Computed values

Calculations on an inhibitor layer of (tert-butyl)(dimethylamino)dimethylsilane (bound by SiMe2(tBu)(NMe2) + H* → SiC6H15* + C2H7N) on amorphous Al2O3 with 7.2 OH per nm² (1.11 nm² cell) with r2SCAN+rVV10 (remark: this method missed its lab check on layers' densities and losses; one patch of a glass that a learned potential made; the slab has a lower form; this layer may not form) yield a θ_sat, until sites run out or further molecules gain over 0.6 eV less than the first of 1.8 molecules per nm².

Calculations on an inhibitor layer of aniline (bound by aniline → C6H6N* + ½ H2) on bare (0001) face of ruthenium (supercell area of 1.57 nm²) with r2SCAN+rVV10 (remark: this method missed its lab check on layers' densities and losses) yield a θ_sat, until sites run out or further molecules gain over 2.0 eV less than the first of 1.9 molecules per nm².